{"compound": "PdAuSn8", "space_group": "C222", "system": "(010) surface, 17.6 Å film", "method": "PET-OMAD-S (machine-learned potential)", "surface energy [J/m^2]": 0.40}
{"compound": "CuGdAs2", "space_group": "P4/nmm", "method": "GGA-PBE", "electronic DOS in a window of about ±0.2 eV centered on the Fermi energy [states/eV per atom]": 0.266, "largest local spin magnetic moment μ_spin [Bohr magnetons]": 6.923}
{"compound": "SiS2", "space_group": "P21/c", "system": "sheet, 2 layers", "method": "LDA", "orientationally averaged effective hole mass (harmonic average) [m0]": 1.139}
{"compound": "barium disulfide", "space_group": "C2/c", "system": "(010) slab, 9.6 Å thick film", "method": "PBE+D4", "remark": "doubtful: it includes the strain energy of another functional's geometry", "surface energy [J/m^2]": 0.66}
{"compound": "NbSbF", "space_group": "R3m", "method": "GGA-PBEsol", "electronic DOS in a window of about ±0.2 eV centered on the Fermi energy [states/eV per atom]": 0.433, "mean magnitude of the group velocity on the Fermi surface [10⁵ m/s]": 4.943}
{"compound": "CrAl3Cd2S8", "space_group": "R-3m", "system": "V_S⁰ defect (next to 3 Al and 1 Cd), vs. pure elements, 28 atoms/cell", "method": "r²SCAN", "formation enthalpy [eV]": 3.36}
{"compound": "CoNiSi2", "space_group": "P21", "system": "(001) surface, 8.8 Å film", "method": "GGA-PBEsol", "surface energy [J/m^2]": 1.55}
{"compound": "BaCu2Ga", "space_group": "R-3m", "system": "Ge substituting for Ga, 25% Ge", "method": "GGA-PBE", "electronic DOS in a window of about ±0.4 eV centered on the Fermi energy [states/eV per atom]": 0.498}
{"compound": "Ga4InAs5", "space_group": "Imm2", "system": "(100) slab, 4.1 Å thick film", "method": "WC", "E_vac − E_CBM [eV]": 3.76}
{"compound": "GaIn3Se4", "space_group": "Pm", "method": "r²SCAN+D3(BJ)", "orientationally averaged effective hole mass (harmonic average) [m0]": 0.202}
{"compound": "arsenous iodide", "space_group": "R-3", "method": "MACE-MPA-0+D3(BJ) (machine-learned potential)", "formation energy [eV/atom]": -0.57, "observed": "formation enthalpy -57 kJ/mol (298 K)"}
{"compound": "Fe8Mo3Ti", "space_group": "P3m1", "method": "GGA-PBE", "electronic DOS in a window of about ±0.4 eV centered on the Fermi energy [states/eV per atom]": 1.396}
{"compound": "In7PAs6", "space_group": "R3", "system": "Pb substituting for In (site 1 of 3), 1 in 14", "method": "GGA-PBEsol", "energy of substitution [eV]": 1.20}
{"compound": "gamma-TiAl", "space_group": "P4/mmm", "system": "(110) surface, 8.0 Å film", "method": "GGA-PBE", "average nearest-neighbor distance ⟨dNN⟩ [Å]": 2.781, "vertical distance between the film's topmost and bottommost nuclei [Å]": 5.943, "minimum interatomic distance [Å]": 2.779}
{"compound": "lutetium nickel borocarbide", "space_group": "I4/mmm", "system": "(100) slab, 3.4 Å thick film", "method": "GGA-PBEsol", "WF [eV]": 4.64}
{"compound": "L12 GaFe3", "system": "(111) slab, 8.3 Å thick film", "method": "GGA-PBEsol", "average nearest-neighbor distance ⟨dNN⟩ [Å]": 2.495, "vertical distance between the film's topmost and bottommost nuclei [Å]": 6.709, "minimum interatomic distance [Å]": 2.474}
{"compound": "Au2Mn", "space_group": "I4/mmm", "method": "GGA-PBEsol", "theoretical bandgap [eV]": 0.00}
{"compound": "GaAgNBr", "space_group": "R3m", "system": "(11-20) slab, 8.3 Å thick film", "method": "HSE06", "theoretical smallest direct gap [eV]": 1.677}
{"compound": "LiP5", "space_group": "Pna21", "method": "GGA-PBEsol", "theoretical smallest direct gap [eV]": 1.215}
{"compound": "Ga2PAs", "space_group": "Pmn21", "method": "GGA-PBE", "length of lattice vector a [Å]": 3.965, "lattice parameter b [Å]": 6.868, "length of lattice vector c [Å]": 6.528, "crystallographic density Dx [g cm⁻³]": 4.583, "average nearest-neighbor distance ⟨dNN⟩ [Å]": 2.408, "minimum interatomic distance [Å]": 2.383}
{"compound": "ZrRbCsCl6", "space_group": "F-43m", "method": "LDA", "theoretical bandgap [eV]": 3.48}
{"compound": "InGaAlPAs2", "space_group": "Cc", "method": "PET-MAD-S 1.6 (machine-learned potential)", "shear modulus (VRH average) [GPa]": 37.34, "Hill-averaged Young's modulus [GPa]": 94.17, "maximum zone-centre vibrational frequency of the computational cell [cm-1]": 392.1, "excess enthalpy over a mechanical mixture of Cm In2AlPAs2 and Cm Ga2AlPAs2 [meV per atom]": 4.669}
{"compound": "Al2In2Ba", "space_group": "Imm2", "system": "Si_Al defect (4-fold site), x_Si = 10%", "method": "GGA-PBEsol", "electronic DOS in a window of about ±0.4 eV centered on the Fermi energy [states/eV per atom]": 0.314}
{"compound": "Al4CoIr", "space_group": "P4/mmm", "system": "V_Al⁰ defect, vs. pure elements, 24 atoms/cell", "method": "LDA", "formation enthalpy [eV]": 2.16}
{"compound": "PtHfGe2", "space_group": "Pmn21", "method": "GGA-PBE", "length of lattice vector a [Å]": 3.856, "lattice parameter b [Å]": 5.853, "length of lattice vector c [Å]": 6.481, "crystallographic density Dx [g cm⁻³]": 11.78, "average nearest-neighbor distance ⟨dNN⟩ [Å]": 2.647, "minimum interatomic distance [Å]": 2.606}
{"compound": "zirconium sulfocarbide MAX phase", "system": "Si_C defect, 1/8 substitution", "method": "LDA", "electronic DOS in a window of about ±0.4 eV centered on the Fermi energy [states/eV per atom]": 0.218}
{"compound": "In2SeS", "space_group": "P-3m1", "system": "sheet, 2-layer stack", "method": "HSE06@PBE", "ionisation energy [eV]": 6.43}
{"compound": "BN", "space_group": "P-6m2", "system": "sheet, 1 layer", "method": "rev-vdW-DF2", "energy of cleavage [J/m^2]": 0.35}
{"compound": "hafnium zirconate", "space_group": "Pmmn", "system": "(100) slab, 3.6 Å thick film", "method": "HSE06@PBE", "theoretical smallest direct gap [eV]": 5.598}
{"compound": "AuZr2", "space_group": "I4/mmm", "method": "GGA-PBE", "length of lattice vector a [Å]": 3.309, "length of lattice vector c [Å]": 11.68, "crystallographic density Dx [g cm⁻³]": 9.854, "average nearest-neighbor distance ⟨dNN⟩ [Å]": 2.998, "minimum interatomic distance [Å]": 2.998, "observed": "a = 3.28, c = 11.6 Å (C11b)"}
{"compound": "FeNiB2", "space_group": "P21/m", "method": "r²SCAN", "electronic DOS in a window of about ±0.2 eV centered on the Fermi energy [states/eV per atom]": 0.332}
{"compound": "PbGeCSi", "space_group": "R3m", "system": "V_C⁰ defect, cell size N_atoms = 28", "method": "LDA", "electronic DOS in a window of about ±0.4 eV centered on the Fermi energy [states/eV per atom]": 0.223}